Calculated properties

acetone adsorbed on bare RuO2(110), adsorbed as the whole molecule, 0.85 per square nanometre by r2SCAN+rVV10 (remark: the slab's magnetism is unchecked; the slab's magnetism is probably much exaggerated) => shortest bond from adsorbate O to surface Ru 2.11 angstrom, largest change in carbon-oxygen bond length on adsorption 0.021 angstrom, largest adsorption-induced change in C-C bond length -0.020 angstrom, largest change in carbon-hydrogen bond length on adsorption 0.014 angstrom
monoclinic InGaZnO4 (P2/m), F_O-N_O associate, Ga and Zn ordered in rows, charge +1, spin 1/2, on the O site with 2 Ga and 2 Zn at a mean 2.03 Å and the O site with 3 In and 1 Zn at a mean 2.12 Å, about Cs symmetry, nucleus: Zn with 4 O at 1.94 to 2.02 Å, 2.57 Å from the atom with the most spin by DD-PBE0 on HSE06 geometries => CQ(⁶⁷Zn) 8.79 MHz, Voronoi spin population of the atom 0.015 electrons
a free-standing (101) film of 5 cation layers cut from tetragonal (P42/nmc) ZrO2, indexed on a 3.6 × 3.6 × 5.2 Å cell, with 3 H2O taken up on each face per 45 Å² cell by one-shot HSE06 on r2SCAN+rVV10 orbitals and geometries (remark: not checked against measurements; sensitive to the arrangement of H) => ΔIP vs. bare film (bulk VBM reference, mean of both surfaces) -1.09 eV
polar Pca2₁ phase of HfO2 with 12.5 cat.% La and compensating vacancies on 3.12% of O sites, (001) film, 0% biaxial strain, Hf28La4O62 SQS cell, single domain, axis 1 = long axis, axis 3 ∥ P (fluorite reference) by r2SCAN+rVV10 (remark: not checked against measurements) => d33,f (clamped film, out-of-plane) -1.77 pm/V
P21/c Hf0.5Zr0.5O2 with 6.25% of the cations replaced by Ge, on a (111) polar-phase template at 0% epitaxial strain, in its own energetically favored orientation, one Hf15Zr15Ge2O64 quasirandom configuration by HSE06 on r2SCAN+rVV10 geometries (remark: not checked against measurements; the monoclinic phase is strongly distorted) => top of the occupied states relative to that of the polar orthorhombic Pca2_1 film, anion-aligned -0.12 eV, conduction band edge relative to that of the polar Pca21 film, with levels aligned at the anions -0.06 eV
one Ni atom on free-standing monolayer 1T-TiS2 with one S vacancy in the upper face, at the transition state for passing through by r2SCAN+rVV10 => sheet distortion energy (E_dist) 2.17 eV
gaseous MoO2ClI⁺, doublet, cation of: chloroiododioxomolybdenum by ωB97X-D3(BJ) => E_ZPE 0.234 eV, min. harmonic vib. freq. 38 1/cm, highest harmonic frequency 1126 1/cm
unsupported 7-cation-layer HfO2 (100) slab cleaved from the antipolar Pbca phase, 10.0 x 5.2 x 5.0 Å reference cell for hkl, uncovered surfaces by r2SCAN+rVV10 (remark: not checked against measurements) => ECoN in cation layer 7 (numbered from the side with the higher vacuum level) 4.9
gas-phase electron-impact dissociative ionization RhOCl + e⁻ → Cl⁺ + RhO + 2e⁻ by ωB97M-V//ωB97X-D3(BJ) (remark: not checked against measurements) => 0 K thermochemical threshold energy 16.20 eV
clean (0001) facet of Ru, reaction Ta(NMe2)5 → Ta(NMe2)4* + NMe2* (Ta(NMe2)5 = pentakis(dimethylamido)tantalum) at a full inhibitor layer of acetylacetone (enol) (bound by Hacac → C5H7O2* + ½ H2; 2.5 per nm²), cell footprint 1.57 nm², gas pressure set to 10 Pa by transition-state theory on optB88-vdW//r2SCAN+rVV10 (remark: not checked against measurements; from a constrained structure, not a true saddle; the final products' energy is unknown; the inhibitors move aside, over an unknown barrier; with estimated vibrations) => log₁₀ of the net reaction rate per surface site (s⁻¹) at 150 °C, side reactions ignored -23.5, log₁₀ of the net reaction rate per surface site (s⁻¹) at 250 °C, side reactions ignored -20.3, log₁₀ of the net reaction rate per surface site (s⁻¹) at 350 °C, side reactions ignored -18.1
tetragonal Ba3Rh4Ge16 (I4/mmm), relaxed using the r2SCAN functional by r2SCAN + Boltzmann transport with a constant mean free path (remark: this method missed its lab check; the bands' parts of the mean Hall coefficient nearly cancel, so unequal scattering could change even its sign) => weak-field ordinary Hall coefficient at 295 K with the magnetic field along the a axis 1.22 ×10⁻¹⁰ m³/C, RH (ordinary, B → 0, B ∥ c, T = 295 K, negative if electron-like) 1.01 ×10⁻¹⁰ m³/C, low-field ordinary Hall constant at 295 K, averaged over field directions (positive if hole-like) 1.15 ×10⁻¹⁰ m³/C
lone chromium atom on a free-standing one-layer 1H-MoS2 membrane with one vacant S column (two S atoms missing) by RPBE on r2SCAN+rVV10 geometries (remark: the same calculation in r2SCAN+rVV10 missed its lab check) => binding energy at the global-minimum site with respect to the free atom, positive if bound 2.08 eV, ΔE_min (ref. adatom on pristine sheet) -1.25 eV
β-Ga2O3 (C2/m), interstitial Cu by r2SCAN => net atomic charge of Cu from Bader analysis, defect charge state +3 1.39 e, net atomic charge of Cu from Bader analysis, defect charge state +2 1.06 e, net atomic charge of Cu from Bader analysis, defect charge state +1 0.62 e
Ir(111) with an adlayer of C atoms, lateral cell area: 1.03 nm² by rev-vdW-DF2 (remark: a forced packing, past saturation; lies above a mixture of thinner and denser layers in rev-vdW-DF2) => work function at a coverage of 13.6 per nm² 6.25 eV, Δq_Bader per adsorbate (mean, negative for electron gain) at 13.6 nm⁻² -0.29 e
a-Si3N4 slab terminated by NH2 (4.3 nm⁻²) and NH (4.3 nm⁻²), methoxo(methyl)bis(methylcyclopentadienyl)hafnium adsorbed on a full inhibitor layer of butanal (bound by butanal → C4H8O*; 0.9 per nm²), slab cell with a surface area of 1.16 nm² by transition-state theory on HSE06-D3(BJ)//r2SCAN+rVV10 (remark: not checked against measurements; one patch of a glass that a learned potential made; the slab has a lower form; with estimated vibrations) => Arrhenius activation energy of molecular desorption at 250 °C 1.10 eV, log10 of the rate coefficient for molecular desorption in s⁻¹ at 150 °C 5.7, log10 of the rate coefficient for molecular desorption in s⁻¹ at 250 °C 8.2, log10 of the rate coefficient for molecular desorption in s⁻¹ at 350 °C 9.9
gas-phase dissociative ionization e⁻ + Zn(Me-amd) → Zn + Me-amd⁺ (rearranged) + 2 e⁻, Me-amd: N,N'-dimethylacetamidinato by B2GP-PLYP-D3(BJ)//ωB97X-D3(BJ) (remark: not checked against measurements) => 0 K thermochemical threshold energy 9.40 eV
hydrogenated amorphous silicon carbide (SiC:H) with 42% H (modelled as Si40C44H60), one Kr atom, at one cell's lowest site, centred 2.82 Å from the nearest atom of the undisturbed glass, closest contact Kr to H 2.84 Å, at rest by r2SCAN+rVV10 (remark: the glass is a bond-switching model) => net Bader charge of the krypton atom 0.00 e, max. atomic displ. (host atoms) 0.03 angstrom, glass strain energy 0.00 eV
(La, Al) co-substituted perovskite CaTiO3 (2 La on Ca sites and 2 Al on Ti sites per 8 formula units), single SQS, zero stress, space group P1, pseudocubic axes with a ≤ b ≤ c by PBEsol on r2SCAN+rVV10 geometries (remark: this method missed its lab check) => a-axis high-frequency permittivity ε∞ 5.65, high-frequency dielectric constant along b 5.65, optical-frequency dielectric constant for E ∥ c 5.74
180° domain wall on (10-10) in R3c LiTaO3, X wall with the lattice strained -3% along both directions normal to the polar axis by HSE06 on r2SCAN+rVV10 geometries (remark: not checked against measurements) => calculated band gap (of a single domain, on the supercell's k-mesh) 5.51 eV, calculated band gap (with the walls, on the supercell's k-mesh) 5.07 eV, valence band maximum relative to that of a single domain 0.06 eV, conduction band offset relative to a single domain -0.38 eV
Ta(O)H2⁺ → Ta(O)H⁺ + H (gas phase) by ωB97M-V//ωB97X-D3(BJ) (remark: not checked against measurements; a ground state's spin is unsure) => D(0 K) 2.88 eV
cubic ZrNiBi (F-43m) by PBEsol => lattice parameter a 6.195 angstrom
reaction Sr(O2CH)2(g) + e⁻ → Sr(O2CH)⁺(g) + O2CH⁻(g) + e⁻ by PBE0-D3(BJ)//ωB97X-D3(BJ) (remark: not checked against measurements) => 0 K thermochemical threshold energy 7.23 eV
fluorinated α-Al2O3(0001), θ(F) = 15.3 nm⁻², reaction Al* + 3 F* + Hacac(g) → Al vacancy + AlF2(acac)(g) + HF(g) at a top Al atom (originally bonded to 3 O and 3 F), A = 1.37 nm² per surface cell by HSE06-D3(BJ)//r2SCAN+rVV10 (remark: r2SCAN+rVV10 missed its lab check on which materials etch) => overall reaction energy per atom removed 3.41 eV
gaseous Cr(PF3)3, name: tris(trifluorophosphine)chromium by ωB97M-V//ωB97X-D3(BJ) (remark: a ground state's spin is unsure) => Cr 3d character of the orbital vacated on vertical ionization 58 %, P 3p character of the orbital vacated on vertical ionization 24 %, F 2p character of the orbital vacated on vertical ionization 9 %, proportion of the orbital vacated on vertical ionisation lying outside the occupied shells of the free atoms 7 %, √⟨r²⟩ of the orbital emptied upon vertical ionization 1.8 angstrom